At the RPBE//rev-vdW-DF2 level, cyclo[C(C(CH2)2)CH(O)CHC(C)CHCH]* + O* → cyclo[C(C(CH)(CH2))CH(O)CHC(C)CHCH]* + OH* on Ru(0001) shows an ETS − EIS, with the reactants adsorbed separately as the initial state of 2.01 eV.
At the RPBE//rev-vdW-DF2 level, the reaction Mo(CH2CHCH2)Cp(CO)2* + O* → Mo(cyclo[CCHCHCHCH])(CH2CHCH2)(CO)2* + OH* on Mo(110) shows an ETS − EIS, with the reactants adsorbed separately as the initial state of 1.94 eV.